Calculated properties

Q: What does r²SCAN+rVV10 give for CuGa$_{2}$Te$_{3}$I (space group #8)?
A: The ΔE$_{f}$ is -0.4 eV per atom.